crystal	space group	theory	result
CoS₅Sb₂Sr	P2₁2₁2₁	r2SCAN	maximum magnetic moment on an individual atom 2.41 μ_B; saturation magnetisation μ_0M_s 0.00 T; energy of the lowest non-ferromagnetic order relative to the ferromagnetic state -28 meV per magnetic atom
GaMoN₅Zr₂	P1	r2SCAN	V/N 12 Å³/atom